Simulation summary

We ran RPBE//rev-vdW-DF2 on the surface reaction SiO(ads) → O(ads) + Si(ads) on Rh(211) and found that its forward barrier Ea,fwd, referenced to the adsorbed reactant is 1.39 eV and its transition-state level on the energy profile, with the gas-phase reactant as zero is -1.89 eV.
We ran rev-vdW-DF2 on chlorine transfer from adsorbed SiCl3I to the Si-terminated (10-11) surface of hexagonal MoSi2 to form adsorbed SiCl2I (remark: this method missed its lab check; the surface itself rearranges) and found that its forward barrier Ea,fwd, referenced to the adsorbed reactant is 0.83 eV and its transition-state level on the energy profile, with the gas-phase reactant as zero is 0.29 eV.
We ran r2SCAN+rVV10//rev-vdW-DF2 on MoONCl2(ad) → MoOCl2(ad) + N(ad) on β-Mo2N(001) (Mo/N-terminated) (remark: the same calculation in rev-vdW-DF2 missed its lab check) and found that its forward barrier Ea,fwd, referenced to the adsorbed reactant is 1.85 eV.
We ran rev-vdW-DF2 on dissociation of adsorbed SiBr4 into SiBr3* and Br* on Si-terminated Mo3Si(110) (remark: this method missed its lab check; DFT didn't follow the whole path) and found that its forward barrier Ea,fwd, referenced to the adsorbed reactant is 0.09 eV and its transition-state level on the energy profile, with the gas-phase reactant as zero is -0.57 eV.
When the reaction Ni(tmeda)Cl* → NiCl* + tmeda* on Ni-terminated δ-Ni2Si(100) (axes b < a < c) (tmeda: tetramethylethylenediamine) is calculated with optB88-vdW//rev-vdW-DF2 (remark: the same calculation in rev-vdW-DF2 missed its lab check; the barrier may be far too high, as the path may not begin at the reactant's lowest pose), the forward barrier Ea,fwd, referenced to the adsorbed reactant is 0.45 eV.
We ran r2SCAN+rVV10//rev-vdW-DF2 on the surface reaction SiClN(C(CH3)(NCH(CH3)2))(CH(CH3)2)(ads) → SiN(C(CH3)(NCH(CH3)2))(CH(CH3)2)(ads) + Cl(ads) on NiSi2(111) (Si termination) (remark: the same calculation in rev-vdW-DF2 missed its lab check) and found that its forward barrier Ea,fwd, referenced to the adsorbed reactant is 0.64 eV.
We ran rev-vdW-DF2 on the reaction Ir(cod)(Cp)* → Ir(cyclo[CCH2CH2CHCHCH2CH2CH])(Cp)* + H* on Ir(211) (cod: 1,5-cyclooctadiene) (remark: this method missed its lab check) and found that its forward barrier Ea,fwd, referenced to the adsorbed reactant is 0.34 eV and its transition-state level on the energy profile, with the gas-phase reactant as zero is -1.84 eV.
We ran RPBE//rev-vdW-DF2 on CHNH(a) → CNH(a) + H(a) on the Mo(110) facet and found that its forward barrier Ea,fwd, referenced to the adsorbed reactant is 1.11 eV.
We ran rev-vdW-DF2 on the dissociation of adsorbed SiH2F2 into adsorbed SiH2F and F on the Ni/Si-terminated NiSi(111) surface (remark: this method missed its lab check) and found that its forward barrier Ea,fwd, referenced to the adsorbed reactant is 0.61 eV and its transition-state level on the energy profile, with the gas-phase reactant as zero is 0.35 eV.
When the reaction Ti(N(CH3)2)* → Ti(CH3NCH2)* + H* on Al-terminated Al3Ti(110) is calculated with RPBE//rev-vdW-DF2 (remark: the program warned about an electronic state; the barrier may be too low, as DFT didn't follow the whole path), the forward barrier Ea,fwd, referenced to the adsorbed reactant is 0.62 eV.
We ran rev-vdW-DF2 on RuI3(a) → RuI2(a) + I(a) on the Ru(0001) facet (remark: this method missed its lab check) and found that its forward barrier Ea,fwd, referenced to the adsorbed reactant is 0.13 eV.
When the reaction AlH3(N(CH3)3)* → AlH2(N(CH3)3)* + H* on Al/Sc-terminated Al3Sc(111) precovered with 16.4 Al per nm² (slab area 1.16 × 10⁻¹⁴ cm² per cell) is calculated with r2SCAN+rVV10//rev-vdW-DF2 (remark: the same calculation in rev-vdW-DF2 missed its lab check on clean surfaces' barriers; the surface itself rearranges; the barrier may be too high, as the path starts above the reactants' lowest state), the forward barrier Ea,fwd, referenced to the adsorbed reactant is 0.46 eV.
We ran RPBE//rev-vdW-DF2 on CH3(a) → CH2(a) + H(a) on the Ni(111) facet and found that its forward barrier Ea,fwd, referenced to the adsorbed reactant is 0.73 eV.
When CH2CH2OH(a) → CH2CHOH(a) + H(a) on the Pt(111) facet is calculated with r2SCAN+rVV10//rev-vdW-DF2 (remark: the same calculation in rev-vdW-DF2 missed its lab check), the forward barrier Ea,fwd, referenced to the adsorbed reactant is 0.52 eV.
We ran RPBE//rev-vdW-DF2 on the dissociation of adsorbed AlCl3 into adsorbed AlCl2 and Cl on the Al/Rh-terminated RhAl(110) surface (remark: it probably has a faster way to split) and found that its forward barrier Ea,fwd, referenced to the adsorbed reactant is 0.06 eV and its transition-state level on the energy profile, with the gas-phase reactant as zero is -0.89 eV.
When the reaction Ru(CH2C(CH)CH2)* → Ru* + CH2C(CH)CH2* on Ru/Si-terminated CsCl-type RuSi(110) is calculated with RPBE//rev-vdW-DF2, the forward barrier Ea,fwd, referenced to the adsorbed reactant is 1.80 eV.
When the bond scission of adsorbed CH3NCCH that gives CH3N* and CHC* on the Al-terminated (100) surface of RuAl is calculated with r2SCAN+rVV10//rev-vdW-DF2 (remark: the same calculation in rev-vdW-DF2 missed its lab check), the forward barrier Ea,fwd, referenced to the adsorbed reactant is 1.24 eV.
When the reaction Al(CH3CH(CH2)CH3)Cl* → AlCl* + CH3CH(CH2)CH3* on Al-terminated θ-CuAl2(001) is calculated with r2SCAN+rVV10//rev-vdW-DF2 (remark: the same calculation in rev-vdW-DF2 missed its lab check), the forward barrier Ea,fwd, referenced to the adsorbed reactant is 0.70 eV.
We ran RPBE//rev-vdW-DF2 on HCN* → CH* + N* on the Si-terminated tetragonal WSi2(112) surface (remark: the surface itself rearranges) and found that its forward barrier Ea,fwd, referenced to the adsorbed reactant is 0.95 eV and its transition-state level on the energy profile, with the gas-phase reactant as zero is 0.13 eV.
When the reaction SiH2N(C(CH3)(NCH(CH3)2))(CH(CH3)2)* → SiHN(C(CH3)(NCH(CH3)2))(CH(CH3)2)* + H* on Co(0001) is calculated with rev-vdW-DF2 (remark: this method missed its lab check; the barrier may be far too high, as the path may not begin at the reactant's lowest pose), the forward barrier Ea,fwd, referenced to the adsorbed reactant is 0.69 eV.
We ran rev-vdW-DF2 on the elementary step CHCCHCC* → CHCC* + CHC* on IrAl(110) with mixed Al/Ir termination (remark: this method missed its lab check) and found that its forward barrier Ea,fwd, referenced to the adsorbed reactant is 2.19 eV.
We ran rev-vdW-DF2 on the reaction Ti(C2H4)CpCl2* → TiCpCl2* + C2H4* on Al-terminated γ-TiAl(110) (remark: this method missed its lab check) and found that its forward barrier Ea,fwd, referenced to the adsorbed reactant is 0.43 eV.
When the surface reaction CH3CNCH3* → CH3NCCH2* + H* on the Si-terminated IrSi(011) surface (axes b < a < c) is calculated with optB88-vdW//rev-vdW-DF2 (remark: the same calculation in rev-vdW-DF2 missed its lab check), the forward barrier Ea,fwd, referenced to the adsorbed reactant is 1.28 eV.
When formation of cyclo[C(CH2CH3)CH2CH2CHCH]* and H* from cyclo[C(CH2CH3)CH2CH2CH2CH]* on the NiAl(110) facet with Al/Ni termination is calculated with rev-vdW-DF2 (remark: this method missed its lab check), the forward barrier Ea,fwd, referenced to the adsorbed reactant is 1.13 eV and the transition-state level on the energy profile, with the gas-phase reactant as zero is 0.43 eV.